Simulation summary

Task: estimate the r2SCAN+SOC result for a neutral vacant Zn site (Va_{Zn}) in AuC2Hf4Zn (P-6m2, #187) (32-atom cell).
Answer: density of states within about 0.4 eV of the Fermi level 0.551 states/eV per atom

Q: What does DFT (r2SCAN) give for AlRe8Ti3 (P3m1, #156)?
A: The density of states within about 0.4 eV of the Fermi level is 0.755 states/eV per atom.

Task: estimate the v2-sregTM result for Fe substituting for Ti in Sr3Ti2RhO9 (P-3m1) (1 in 6) (remark: doubtful: the result may owe much to the strain of another method's geometry).
Answer: density of states within about 0.4 eV of the Fermi level 0.260 states/eV per atom, spin polarisation near the Fermi level -50.03 %, net spin moment of the cell 4.982 μB and largest spin moment on one atom 1.930 μB

Q: What does DFT-PBEsol give for neutral antisite Au on the Ag sublattice (Au_{Ag}) (next to 6 Ag and 6 In) in Ag5Au3In4 (P3m1, #156) (48-atom cell)?
A: The density of states within about 0.4 eV of the Fermi level is 0.303 states/eV per atom.

Q: What does TASK give for a neutral vacant W site (Va_{W}) in C7Ta6W (C2/m, #12) (56-atom cell)?
A: The density of states within about 0.4 eV of the Fermi level is 0.273 states/eV per atom.

Q: What does DFT (LDA) give for Ba2Au3Sn4Ge (P-4m2)?
A: The density of states within about 0.4 eV of the Fermi level is 0.383 states/eV per atom.

Q: What does DFT-PBEsol give for substitutional As on the Si site (As_{Si}) in Co2CuSi2 (P4/mbm, #127) (1 in 12)?
A: The density of states within about 0.4 eV of the Fermi level is 0.348 states/eV per atom.

Q: What does MS-B86bl give for PtTi2Zr3 (Cmmm, #65)?
A: The density of states within about 0.4 eV of the Fermi level is 1.167 states/eV per atom.

Q: What does DFT-PBEsol give for a neutral Zn-on-Au antisite (5-fold site) in Ca3Au4Zn7 (P-1) (28-atom cell)?
A: The density of states within about 0.4 eV of the Fermi level is 0.412 states/eV per atom.

Task: estimate the DFT-PBEsol result for substitutional Pb on the In site (Pb_{In}) (11-fold site) in In5PtZr (P4/mmm, #123) (1 in 20).
Answer: density of states within about 0.4 eV of the Fermi level 0.470 states/eV per atom

Q: What does TM give for substitutional Au on the Pd site (Au_{Pd}) in Al2PdPtZr2 (P-6m2, #187) (1 in 6)?
A: The density of states within about 0.4 eV of the Fermi level is 0.641 states/eV per atom.

Q: What does r2SCAN+SOC give for Ca2AuGe2 (C2/m)?
A: The density of states within about 0.4 eV of the Fermi level is 0.279 states/eV per atom.

Task: estimate the HSE03 result for a neutral Fe-on-Rh antisite in Nb6FeRh (Pm-3) (32-atom cell).
Answer: density of states within about 0.4 eV of the Fermi level 0.571 states/eV per atom

Task: estimate the hybrid DFT (HSE06) result for K substituting for Rb (10-fold site) in Rb3As2 (C2/c) (1 in 18).
Answer: density of states within about 0.4 eV of the Fermi level 0.747 states/eV per atom

Task: estimate the DFT (r2SCAN) result for substitutional Pt on the Pd site (Pt_{Pd}) (site 2 of 2) in AlPd2 (Pnma, #62) (1 in 16).
Answer: density of states within about 0.4 eV of the Fermi level 0.345 states/eV per atom

Q: What does hybrid DFT (HSE06) give for Co11Cu3 (P-6m2, #187)?
A: The density of states within about 0.4 eV of the Fermi level is 0.333 states/eV per atom, the spin polarisation near the Fermi level is -38.92 % and the largest spin moment on one atom is 2.078 μB.

Task: estimate the hybrid DFT (HSE06) result for substitutional Ga on the Si site (Ga_{Si}) in IrNiSi (F-43m, #216) (1 in 8).
Answer: density of states within about 0.4 eV of the Fermi level 0.348 states/eV per atom

Task: estimate the DFT (r2SCAN) result for Ag substituting for Cu (site 2 of 4) in Cu10Sn3 (P63/m) (1 in 20).
Answer: density of states within about 0.4 eV of the Fermi level 0.215 states/eV per atom

Task: estimate the DFT (r2SCAN) result for Ge2Zr3 (P4/mbm, #127).
Answer: density of states within about 0.4 eV of the Fermi level 0.681 states/eV per atom

Task: estimate the r2SCAN+rVV10 result for substitutional Pd on the Co site (Pd_{Co}) (13-fold site) in Co3Ti5 (P4/mmm, #123) (1 in 12).
Answer: density of states within about 0.4 eV of the Fermi level 0.767 states/eV per atom, spin polarisation near the Fermi level 16.42 %, net spin moment of the cell 7.418 μB and largest spin moment on one atom 1.423 μB

Q: What does SOGGA11 give for CTaTi3 (C2/m, #12)?
A: The density of states within about 0.4 eV of the Fermi level is 0.971 states/eV per atom.

Q: What does MS0 give for Ta3RhPt2 (P4/mmm)?
A: The density of states within about 0.4 eV of the Fermi level is 0.587 states/eV per atom.

Task: estimate the BEEF-vdW result for AgBa2CoN (P4/mmm, #123).
Answer: density of states within about 0.4 eV of the Fermi level 0.517 states/eV per atom

Q: What does DFT-PBEsol give for Li2SiZn (P-3m1, #164)?
A: The density of states within about 0.4 eV of the Fermi level is 0.082 states/eV per atom.

Q: What does optB88-vdW give for substitutional Zn on the Cu site (Zn_{Cu}) in dicalcium cuprate (Immm, #71) (1 in 5)?
A: The density of states within about 0.4 eV of the Fermi level is 0.131 states/eV per atom.

Q: What does DFT (r2SCAN) give for Au6CaGa2 (P-31m, #162)?
A: The density of states within about 0.4 eV of the Fermi level is 0.320 states/eV per atom.

Q: What does DFT (LDA) give for a neutral Sn vacancy in SnGe5 (P-3m1) (36-atom cell)?
A: The density of states within about 0.4 eV of the Fermi level is 0.189 states/eV per atom.

Q: What does OFR2 give for substitutional Au on the Cu site (Au_{Cu}) in Ag3Cu (P4/nmm, #129) (25% Au)?
A: The density of states within about 0.4 eV of the Fermi level is 0.279 states/eV per atom.

Q: What does hybrid DFT (HSE06) give for a neutral vacant Pd site (Va_{Pd}) (site 3 of 3) in Ga3La2Pd4Si (C222, #21) (30-atom cell)?
A: The density of states within about 0.4 eV of the Fermi level is 0.500 states/eV per atom.

Task: estimate the DFT-PBEsol result for a neutral vacant Zr site (Va_{Zr}) in Ge2Ti3Zr (I4mm, #107) (30-atom cell).
Answer: density of states within about 0.4 eV of the Fermi level 1.011 states/eV per atom

Q: What does HISS give for Nb7Pt (R-3m)?
A: The density of states within about 0.4 eV of the Fermi level is 0.565 states/eV per atom.

Task: estimate the r2SCAN+SOC result for substitutional Pd on the Ag site (Pd_{Ag}) in AgCuSr6 (P-31c, #163) (1 in 4).
Answer: density of states within about 0.4 eV of the Fermi level 0.861 states/eV per atom